Simulation summary

gas-phase reaction AsMe2(hmds) → AsMe2 + hmds, hmds: bis(trimethylsilyl)amido
functional: a collision-limit estimate on ωB97M-V//PBE0-D3(BJ)
remark: not checked against measurements
log10 k∞ (s⁻¹), upper bound, 200 °C: -11.2
log10 k∞ (s⁻¹), upper bound, 300 °C: -5.6
log10 k∞ (s⁻¹), upper bound, 400 °C: -1.7

4H-SiC (space group P63mc), O on C's site next to interstitial O, in its lowest form at each charge
functional: r2SCAN meta-GGA
remark: not checked against measurements
lowest principal value of the force dipole tensor at defect charge q = 0 (positive when it dilates the crystal): 6.8 eV
intermediate eigenvalue of the elastic dipole tensor in charge state 0 (positive for lattice expansion): 10.1 eV
elastic dipole tensor, max. principal value (q = 0, > 0 for expansion): 25.5 eV